{"compound": "Cu4GaTe5", "space_group": "R3m", "system": "(11-20) surface, 8.3 Å film", "method": "DFT-HSE06", "calculated bandgap energy [eV]": 0.00}
{"compound": "monoclinic MnNb2S6", "space_group": "C2/m, monoclinic", "method": "DFT-HSE06", "remark": "not the ground state", "calculated bandgap energy [eV]": 0.00}
{"compound": "tetragonal La2YNi2B2N3", "space_group": "I4/mmm, tetragonal", "method": "DFT-r2SCAN", "calculated bandgap energy [eV]": 0.00}
{"compound": "monoclinic SrPb2B3P3O15", "space_group": "C2, monoclinic", "method": "DFT-HSE06", "calculated bandgap energy [eV]": 6.39}